CdPtCl4 in P-42c was studied in r2SCAN meta-GGA, where its magnetic moment equals 0.00 μB per atom. Within r2SCAN+rVV10, monoclinic CsLiHg<sub>2</sub>Br<sub>6</sub> in C2/m is found to have a crystallographic density D<sub>x</sub> of 5.74 g/cm³, a ΔE vs. competing phases of 30 meV atom⁻¹ and a crystal binding energy relative to isolated atoms of 2.35 eV atom⁻¹.